DFT results

## strontium digallide (Imma)
PBEsol results
formation energy: -0.5 eV/atom